Calculated properties

According to B3LYP-D4/C-PCM with 12 explicit outer waters, [TiO(H₂O)₅]²⁺(aq) (octahedral structure, 2S + 1 = 1) has a mean bond length from Ti to oxo of 1.627 Å, a mean bond length from Ti to water of 2.148 Å, a mean number of hydrogen bonds donated to the outer waters of 9.5 and a mean number of hydrogen bonds accepted from the outer waters of 2.